DFT results

Q: What does r²SCAN molecular dynamics give for the recoil ejection of Cl from the surface of Si(100)-(2×1), with one OH and one H on each dimer, and every OH on the same side of the row, then modified (OH replaced by Cl: 2.5 per nm²) (kick along the outward normal to the Cl atom, which has 1 Cl-Si bond to the surface and lies 0.16 Å below the highest atom, 1.18 nm² cell at 0 K, one trajectory after a recoil of 5.048 eV)?
A: The magnetisation integrated within the Cl's atomic spheres at t = 10.3 fs is 0.00 μB, the magnetisation integrated within the Cl's atomic spheres at t = 22.3 fs is 0.00 μB, the magnetisation integrated within the Cl's atomic spheres at t = 35.8 fs is 0.00 μB, the magnetisation integrated within the Cl's atomic spheres at t = 55.3 fs is 0.35 μB and the magnetisation integrated within the Cl's atomic spheres at t = 77.8 fs is 0.45 μB.